formula; space group; system; method; mean outward NN displacement Δr around the defect [Å]; maximum atomic displacement in the host lattice [Å]
BeZn6S4Te3; No. 8; neutral vacant tellurium site (Va_Te) (next to 2 Be and 2 Zn), 28-atom cell; r2SCAN meta-GGA; -0.241; 1.342
ordered YGa1.5Al1.5; No. 47; neutral vacant yttrium site (Va_Y), 32-atom cell; r2SCAN meta-GGA; -0.158; 0.181